| Formula | Symmetry | Theory | Enthalpy of formation [eV per atom] |
|---|---|---|---|
| monoclinic SnPI | Cm | DFT-PBEsol | -0.1 |